Calculated properties

Cu diffusion via vacancies in Ru<sub>2</sub>Al<sub>3</sub> (space group I4/mmm, no. 139) (on Ru's site, paired with a vacancy of Ru) was studied in r²SCAN (remark: this method missed its lab check; an upper bound), where its activation energy of diffusion at a fixed vacancy concentration equals 3.02 eV.